Simulation summary

formula & case & method & VBM depth below vacuum [eV] \\
\hline
ordered W$_{0.5}$Mo$_{0.5}$Se$_{2}$ & 2D form, under an in-plane biaxial strain of +1% & revTPSS & 5.4 \\